Calculated properties

Compound	Symmetry	Method	Result
VPdSi	P63/mmc	vdW-DF-cx	magnetic moment 0.12 μB/atom
NaNCO	Cmcm	r²SCAN+D3(BJ)	volume 13.8 Å³/atom